[DFT (PBEsol)] HfTaSi [No. 69]: min. optical phonon freq. at Γ (imag. as negative) = 110.4 cm-1, electron-phonon coupling constant λ = 0.383, 300 K electron mean free path = 5.372 nm
[DD-r2SCANH] Zn2CdMgTeSe3 [No. 8], shear strain of +1.5% between the [010] and [001] directions: calculated direct band gap = 2.622 eV
[r2SCAN meta-GGA] Cd4Te3S [No. 215]: E_f = -0.60 eV per atom
[r2SCAN meta-GGA] MgCsRbBrCl3 [No. 107]: average high-frequency dielectric constant = 2.603, directionally averaged long-wavelength refractive index = 1.613, signed birefringence (n_ε − n_ω) = -0.007
[r2SCAN meta-GGA] AgY2Cd [No. 123]: DOS within ~0.2 eV of E_F = 0.747 states/eV per atom, mean carrier speed at the Fermi energy = 3.762 10⁵ m/s
[HSE06 hybrid DFT] GaScBa [No. 129]: min. optical phonon freq. at Γ (imag. as negative) = 64.59 cm-1
[DFT (PBEsol)] NiRuW2 [No. 25], uniaxially strained by -1% along [001] (remark: doubtful: the average over energy may be far from the value at the Fermi level itself, and can even change the other way): DOS within ~0.2 eV of E_F = 0.879 states/eV per atom
[SOGGA] AlGaRu2 [No. 225], at the lattice parameters of Co2GaAl (remark: without LO-TO splitting): top zone-centre optical mode = 431 cm-1
[LAK] InCuMg [No. 216]: DOS within ~0.2 eV of E_F = 0.393 states/eV per atom, mean carrier speed at the Fermi energy = 11.04 10⁵ m/s
[MACE-MPA-0+D3(BJ) (machine-learned potential)] PtK2As2 [No. 63] (remark: doubtful: it relaxed to a cell whose proportions differ from the given one's by over 8%; without LO-TO splitting): top zone-centre optical mode = 255 cm-1
[optB86b-vdW] GaZrSc [No. 129]: E_f = -0.40 eV per atom
[SevenNet-l3i5 (machine-learned potential)] Ba2KSbO5 [No. 71]: volume per atom = 18.3 Å3/atom